{"formula": "CrNpMoO6", "sg": "P-31c", "xc": "r²SCAN+U", "calculated minimum direct band gap [eV]": 1.35, "calculated band gap including spin-orbit coupling [eV]": 1.23}
{"formula": "La2Pt8Sb", "sg": "Amm2", "xc": "r2SCAN meta-GGA", "worst-axis ρ_0λ [×10⁻¹⁶ Ω m²]": 29.6}
{"formula": "monoclinic C14H12BBrN2O2", "sg": "C2/m, No. 12", "xc": "r²SCAN+rVV10", "main component V_zz of the EFG tensor at Br [×10²¹ V/m²]": 71.9, "asymmetry parameter η of the Br EFG tensor": 0.07, "modulus of the bromine nuclear quadrupole coupling e²Qq/h [MHz]": 537, "highest Br NQR frequency [MHz]": 269}
{"formula": "cubic nickel manganese sulfide NiMn2S4", "sg": "Fd-3m, No. 227", "xc": "r2SCAN meta-GGA", "unscreened free-carrier plasma energy ħω_p [eV]": 2.55, "lowest plasmon excitation energy [eV]": 20.90, "solar absorptance of an opaque sample [%]": 55, "visible light transmittance of a 10 nm film [%]": 47, "mean interband ε″ (800–2500 nm)": 22}
{"formula": "monoclinic AgAsS2", "sg": "C2/c, No. 15", "xc": "r2SCAN meta-GGA", "mean Bader basin volume V_Bader of Ag [Å^3]": 21.7, "mean Bader basin volume V_Bader of As [Å^3]": 20.5, "mean Bader basin volume V_Bader of S [Å^3]": 24.5}
{"formula": "H-lanthanum borate", "sg": "P21/m, No. 11", "expt.": "density 5.06 g/cm³ (high-temperature monoclinic, directly measured density)", "xc": "r2SCAN meta-GGA", "shear modulus G [GPa]": 44.9, "modulus of elasticity in tension [GPa]": 119, "lateral contraction ratio ν": 0.32, "crystal density [g/cm^3]": 5.11, "bulk modulus B [GPa]": 98.8, "universal anisotropy index A^U": 1.6}
{"formula": "tetragonal intermetallic Sc5Co4Ru", "sg": "P4/mmm, No. 123", "xc": "r2SCAN meta-GGA", "colour parameter L*": 75, "a*": -2, "color parameter b*": 1, "C*_ab": 2}
{"formula": "Am4Cm6O19", "sg": "Cm", "xc": "r2SCAN meta-GGA", "D(E_F) [per eV per atom]": 0.33}
{"formula": "orthorhombic intermetallic Sc3MgAl", "sg": "Cmcm, No. 63", "xc": "r2SCAN meta-GGA", "magnetization [T]": 0.10, "DOS spin polarization at E_F [%]": -1}
{"formula": "K2MnF5", "sg": "C2/c", "expt.": "K2MnF5 (phase not stated): refractive index 1.434 (at 656 nm, middle principal value)", "xc": "r²SCAN+U shifted to the HSE06 gap", "long-wavelength refractive index": 1.44, "high-frequency dielectric constant": 2.08, "refractive index at 589 nm": 1.45, "optical anisotropy Δn in the long-wavelength limit": 0.059, "Δn(589 nm)": 0.062, "constringence": 62}
{"formula": "Na3ReF8", "sg": "I4/mmm", "xc": "r²SCAN shifted to the HSE06 gap", "long-wavelength refractive index": 1.55, "high-frequency dielectric constant": 2.41, "refractive index at 589 nm": 1.57, "optical anisotropy Δn in the long-wavelength limit": 0.001, "Δn(589 nm)": 0.000, "constringence": 49}
{"formula": "anti-B-sesquioxide-type magnesium nitride", "sg": "C2/m, No. 12", "xc": "r2SCAN meta-GGA", "single-crystal elastic constant C11 [GPa]": 192, "single-crystal elastic constant C12 [GPa]": 81.0, "single-crystal elastic constant C13 [GPa]": 57.0, "single-crystal elastic constant C22 [GPa]": 256, "single-crystal elastic constant C23 [GPa]": 39.9, "single-crystal elastic constant C33 [GPa]": 298}
{"formula": "cubic intermetallic Ta3Co", "sg": "Pm-3n, No. 223", "xc": "r2SCAN meta-GGA", "Ta 5d contribution to N(E_F) in states per eV per Ta atom": 0.41, "Co 3d contribution to N(E_F) in states per eV per Co atom": 0.56}
{"formula": "rhombohedral intermetallic Ti2FeCo3", "sg": "R-3m, No. 166", "xc": "r2SCAN meta-GGA", "bulk modulus K [GPa]": 164}
{"formula": "tetragonal intermetallic TiTaPt2", "sg": "P4/mmm, No. 123", "xc": "r2SCAN meta-GGA", "unscreened plasma frequency [eV]": 5.94, "square root of the mean-square Fermi velocity [×10⁵ m/s]": 6.24, "ρλ [×10⁻¹⁶ Ω m²]": 9.11, "lowest Drude plasma frequency [eV]": 5.82, "highest plasma frequency ω_p in any direction [eV]": 6.17, "ρλ along the most favorable axis [×10⁻¹⁶ Ω m²]": 9.08}
{"formula": "BaSr3Te4", "sg": "Pm-3m", "xc": "r²SCAN shifted to the HSE06 gap+SOC", "coefficient of direct absorption for 589 nm light [per μm]": 0.00, "ideal solar cell efficiency η (thickness L = 0.5 μm, direct absorption) [%]": 9.2}